Computed values

| Formula | Space group | System | Method | Remark | Result |
|---|---|---|---|---|---|
| BiScO₃ | R3c, #161 | substitutional Ti impurity at the Sc site, 1/6 substitution | LDA+U | - | total spin magnetic moment of the cell 1 Bohr magnetons; maximum atom-resolved spin moment 0.779 Bohr magnetons |
| potassium chloride (KCl) | - | substitutional Te impurity at the Cl site, 1/16 substitution | PBEsol | - | total spin magnetic moment of the cell 1 Bohr magnetons |
| GeSi₂N₄ | P2₁/m, #11 | substitutional C impurity at the N site (site 2 of 4), x_C = 6.25% | PBEsol | - | total spin magnetic moment of the cell 1 Bohr magnetons; maximum atom-resolved spin moment 0.531 Bohr magnetons |
| ordered CoGe₀.₂₅Si₀.₇₅ | R3, #146 | neutral Si monovacancy, 32 atoms/cell | PBEsol | doubtful: the moment doesn't fit the electron count, so bands are partly filled on this k-mesh | total spin magnetic moment of the cell 2.67 Bohr magnetons; maximum atom-resolved spin moment 0.269 Bohr magnetons |
| ordered Sc₀.₅In₀.₅N | Amm2, #38 | neutral In monovacancy (site 2 of 3), 24 atoms/cell | WC | doubtful: the moment doesn't fit the electron count, so bands are partly filled on this k-mesh | total spin magnetic moment of the cell 0.818 Bohr magnetons; maximum atom-resolved spin moment 0.109 Bohr magnetons |
| zinc-blende cadmium selenide | F-43m, #216 | neutral Cd monovacancy, 32 atoms/cell | PBEsol | doubtful: the moment doesn't fit the electron count, so bands are partly filled on this k-mesh | total spin magnetic moment of the cell 0.695 Bohr magnetons; maximum atom-resolved spin moment 0.087 Bohr magnetons |
| AlTaO4 | C2/m | Cl substituting for O (site 1 of 4), 1 in 24 | r2SCAN | - | total spin magnetic moment of the cell 1 Bohr magnetons; maximum atom-resolved spin moment 0.170 Bohr magnetons |
| NaOH | - | P substituting for O in a sheet, 25% P | LDA | - | total spin magnetic moment of the cell 1 Bohr magnetons; maximum atom-resolved spin moment 0.959 Bohr magnetons |
| Na3Sc3Ag6As4P2 | P321 | neutral P vacancy, 36-atom cell | r2SCAN+rVV10 | doubtful: the moment doesn't fit the electron count, so bands are partly filled on this k-mesh | total spin magnetic moment of the cell 0.778 Bohr magnetons; maximum atom-resolved spin moment 0.129 Bohr magnetons |
| ordered InSe₀.₅S₀.₅ | P6₃mc, #186 | substitutional Cd impurity at the In site (next to 1 In and 3 Se), 1/16 substitution | PBE+D3(BJ) | doubtful | total spin magnetic moment of the cell 0.216 Bohr magnetons; maximum atom-resolved spin moment 0.014 Bohr magnetons |
| potassium tantalate (KTaO₃) | Pm-3m, #221 | substitutional N impurity at the O site, x_N = 4.17% | r2SCAN | - | total spin magnetic moment of the cell 1 Bohr magnetons; maximum atom-resolved spin moment 0.599 Bohr magnetons |
| MoCaBa₂O₆ | I4/m, #87 | neutral Ba monovacancy, 30 atoms/cell | r2SCAN | - | total spin magnetic moment of the cell 2 Bohr magnetons; maximum atom-resolved spin moment 0.622 Bohr magnetons |
| CrReO4 | P-43m | N substituting for O, 3.12% N | r2SCAN | - | total spin magnetic moment of the cell 39 Bohr magnetons; maximum atom-resolved spin moment 3.220 Bohr magnetons |
| GeSi11 | Cm | neutral Si vacancy (site 11 of 11), 36-atom cell | SCAN | doubtful: the moment doesn't fit the electron count, so bands are partly filled on this k-mesh | total spin magnetic moment of the cell 0.500 Bohr magnetons; maximum atom-resolved spin moment 0.141 Bohr magnetons |
| Sn₃HfO₈ | Pmmm, #47 | substitutional Ga impurity at the Sn site (site 2 of 3), 1/6 substitution | PBEsol | doubtful | total spin magnetic moment of the cell 0.337 Bohr magnetons; maximum atom-resolved spin moment 0.043 Bohr magnetons |
| indium phosphide (InP) | - | neutral In monovacancy, 32 atoms/cell | PBE+D4 | doubtful: the moment doesn't fit the electron count, so bands are partly filled on this k-mesh | total spin magnetic moment of the cell 1.889 Bohr magnetons; maximum atom-resolved spin moment 0.332 Bohr magnetons |
| Cd3S2Te | P3m1 | neutral Cd vacancy (next to 1 S and 3 Te), under -3% of biaxial strain in the (0001) plane (on the ordered crystal's own axes), 24-atom cell | PBE | doubtful | total spin magnetic moment of the cell 0.201 Bohr magnetons; maximum atom-resolved spin moment 0.059 Bohr magnetons |
| HfMgSi₂O₇ | C2, #5 | substitutional Cu impurity at the Mg site, 1/4 substitution | r2SCAN | - | total spin magnetic moment of the cell 1 Bohr magnetons; maximum atom-resolved spin moment 0.714 Bohr magnetons |
| ordered Hf₀.₅Zr₀.₅Si₀.₅Ge₀.₅O₄ | I-4, #82 | substitutional Nb impurity at the Zr site, 1/4 substitution | BLYP | - | total spin magnetic moment of the cell 0.998 Bohr magnetons; maximum atom-resolved spin moment 0.841 Bohr magnetons |
| ordered HfGe₀.₅Si₀.₅O₄ | I-4, #82 | neutral Hf monovacancy (site 2 of 2), 24 atoms/cell | PBEsol | doubtful | total spin magnetic moment of the cell 4 Bohr magnetons |
| Hf2ZrTiO8 | Pm | neutral Li interstitial, 24-atom cell | PBE | doubtful | total spin magnetic moment of the cell 1 Bohr magnetons; maximum atom-resolved spin moment 0.425 Bohr magnetons |
| cobalt aluminide (CoAl) | P4/mmm, #123 | substitutional Fe impurity at the Al site, -0.5% (001) epitaxial strain, dopant fraction 1/16 | PBE | doubtful | total spin magnetic moment of the cell 6.265 Bohr magnetons |
| NaSi₂N₃ | Cmc2₁, #36 | substitutional Cd impurity at the Na site, x_Cd = 25% | PBEsol | doubtful | total spin magnetic moment of the cell 0.250 Bohr magnetons; maximum atom-resolved spin moment 0.075 Bohr magnetons |
| ordered Zr₀.₅Ti₀.₅O₂ | Pmma, #51 | substitutional Nb impurity at the Ti site, 1/8 substitution | PBEsol | doubtful | total spin magnetic moment of the cell 0.104 Bohr magnetons; maximum atom-resolved spin moment 0.014 Bohr magnetons |